First-principles data

r2SCAN molecular dynamics predicts that a recoil event initiated on the gallium sublattice of hexagonal GaN in P6_3mc (wz, primary knock-on atom with 4 N neighbours, 192 atoms, T = 0 K, launched along [0.78 0.11 -0.89 -1], 52° off a bond, passing 1.1 Å from the Ga atom 4.4 Å downrange) has a peak displacement of the struck atom (29.7 eV recoil) of 4.44 Å.